amorphous indium gallium oxide with an atomic In:Ga ratio of 1:5, Ga atom (neighbours O at 1.79, 1.83 and 1.87 Å; H at 1.64 Å; nearest metal Ga at 3.04 Å; 1.64 Å from the defect) at an O vacancy holding one H (charge +1; as H on metal; the missing O was bonded to 1 In and 2 Ga; nearest metals Ga at 1.7 Å, Ga at 1.8 Å, In at 2.6 Å, Ga at 3.3 Å and In at 3.7 Å) by LAK on r²SCAN geometries (remark: such values missed their lab check; a learned potential made the glass; the sign means little, as η is near 1) → C_Q(⁷¹Ga) -11.5 MHz, EFG asymmetry parameter η 0.97
amorphous gallium zinc oxide with an atomic Ga:Zn ratio of 5:1, Ga atom (bonded to 4 O at 1.79 to 1.89 Å) (the lower in coupling of 2 such), quenched, defect-free, sample ID 6 by r2SCAN (remark: such values missed their lab check; a learned potential made the glass) → C_Q(⁷¹Ga) -21.5 MHz, EFG asymmetry parameter η 0.77
amorphous gallium zinc oxide with an atomic Ga:Zn ratio of 2:1, Ga atom (bonded to 5 O; 3.29 Å from the defect) at interstitial H (charge -1; as a hydroxyl; nearest metals Ga at 2.5 Å, Ga at 2.7 Å, Ga at 3.1 Å, Ga at 3.3 Å and Ga at 3.3 Å) by r2SCAN (remark: such values missed their lab check; a learned potential made the glass; metals trap two of the electrons; includes a lasting rearrangement of the glass) → C_Q(⁷¹Ga) -11.8 MHz, EFG asymmetry parameter η 0.67
amorphous-phase Ga2O3, Ga atom (bonded to 5 O; to 4 O without the defect; 3.76 Å from the defect) at an O vacancy (charge 0; the missing O was bonded to 3 Ga; nearest metals Ga at 1.4 Å, Ga at 1.7 Å, Ga at 2.3 Å, Ga at 3.0 Å and Ga at 3.6 Å) by LAK on r²SCAN geometries (remark: such values missed their lab check; a learned potential made the glass) → C_Q(⁷¹Ga) -18.0 MHz